formula; symmetry; system; method; result
Ir5Pt3; No. 123; -; PBEsol; lowest optical-branch frequency at the BZ center (negative for an imaginary mode) 51.46 1/cm
PdC2; No. 205; -; PBEsol+DMFT; "largest screened d-shell local moment in the paramagnetic phase 0.000 Bohr magnetons; largest instantaneous d-shell moment m_inst 0.949 Bohr magnetons; QP mass enhancement 1.015"
Cd6Zn2Se5Te3; No. 156; -; PET-OMat-S+D3(BJ) (machine-learned potential); bulk modulus B0 47 GPa
Nb8AsP7; No. 35; ε_biax = +0.8% in the (010) plane; r2SCAN; lowest optical-branch frequency at the BZ center (negative for an imaginary mode) 90.13 1/cm